Calculated properties

With HSE06, we obtain for a regular Si-Si bond with added F near the interface of nitrided SiO2 on Si(001) (1.2 Å into the Si from interface 1) (remark: one site in one model; the defect moves or rebonds away from this site; this method missed its lab check) an isotropic 29Si hyperfine parameter at the most spin-polarized atom in charge state 0 of -128.9 MHz.

With HSE06, we obtain for an N vacancy close to the interface between SiO$_2$ and the underlying Si$_3$N$_4$ (6.2 Å into the amorphous Si3N4 from interface 2, at a site bonded to 3 Si) (remark: one site in one model; this method missed its lab check) an isotropic 29Si hyperfine parameter at the most spin-polarized atom in charge state -2 of -561.6 MHz.

Calculations on H interstitial near the interfaces of HfO$_2$ on SiO$_2$ on Si(001) (0.2 Å into the amorphous SiO2 from interface 1, the upper (001) face of Si against SiO2, bonded to 2 Si at charge +1, bonded to 1 Si at charge -1) with HSE06 (remark: one site in one model; this method missed its lab check) yield an isotropic 29Si hyperfine parameter at the most spin-polarized atom in charge state 0 of -221.9 MHz.

Calculations on a C vacancy near the interface of SiO2 on 4H-SiC(11-20) (2.2 Å into the 4H-SiC from interface 2, at a site bonded to 4 Si) with HSE06 (remark: one site in one model; the defect moves or rebonds away from this site; a charge may be bound only by the small cell; this method missed its lab check) yield an isotropic 29Si hyperfine parameter at the most spin-polarized atom in charge state -1 of -36.8 MHz.